First-principles data

| formula | case | method | remark | result |
|---|---|---|---|---|
| amorphous Al2O3 with 7.2 OH per nm² | reaction O-[C3H9Si]* + MoOF4 → O-MoOF3* + [C3H9Si]F at a full inhibitor layer of (dimethylamino)trimethylsilane (bound by SiMe3(NMe2) + H* → SiC3H9* + C2H7N; 2.7 per nm²), less one molecule per cell,, 1.11 nm² cell, gas at 10 Pa | transition-state theory on rev-vdW-DF2//r2SCAN+rVV10 | not checked against measurements; an unconfirmed saddle; one patch of a glass that a learned potential made; the slab has a lower form; with estimated vibrations | log10(k/s⁻¹) from the adsorbed state at 400 °C 4.7 |
| a-Si3N4 with 4.3 NH2/nm² and 4.3 NH/nm² | reaction N-H* + MoO2Br2 → N-MoOBr2(OH)*, 1.16 nm² slab cell, gas phase at 10 Pa | transition-state theory on optB88-vdW//r2SCAN+rVV10 | r2SCAN+rVV10 missed its lab check on sticking probabilities; a lower path may exist; its edge-sharing tetrahedra may be unusually reactive; one patch of a glass that a learned potential made; the slab has a lower form; with estimated vibrations | log10(k/s⁻¹) from the adsorbed state at 250 °C 4.6 |
| non-crystalline HfO2 with 6.7 surface OH groups per square nanometer | reaction [C4H9O3P]H* + Hf(NMe2)4 → [C4H9O3P]Hf(NMe2)3* + HNMe2 (Hf(NMe2)4 = tetrakis(dimethylamido)hafnium) at a full inhibitor layer of butylphosphonic acid (bound by BuPO3H2 + OH* → PC4H10O3* + H2O; 3.3 per nm²), less one molecule per cell,, 1.19 nm² slab cell, gas phase at 10 Pa | transition-state theory on optB88-vdW//r2SCAN+rVV10 | not checked against measurements; from a constrained structure, not a true saddle; one patch of a glass that a learned potential made; the top may be a constrained point on the way into the layer; the true top may be higher; with estimated vibrations | log10(k/s⁻¹) from the adsorbed state at 250 °C 2.9 |
| non-crystalline SiO2 with 4.1 surface OH groups per square nanometer | reaction O-H* + Mo(cht)(CO)3 → O-Mo(CO)3(cht·H)* (Mo(cht)(CO)3 = tricarbonyl(cycloheptatriene)molybdenum) at a full inhibitor layer of bis(dimethylamino)dimethylsilane (bound by SiMe2(NMe2)2 + H* → SiC4H12N* + C2H7N; 2.1 per nm²), 1.45 nm² slab cell, gas phase at 10 Pa | transition-state theory on HSE06-D3(BJ)//r2SCAN+rVV10 | not checked against measurements; one patch of a glass that a learned potential made; the slab has a lower form; with estimated vibrations | log10(k/s⁻¹) from the adsorbed state at 250 °C -5.5 |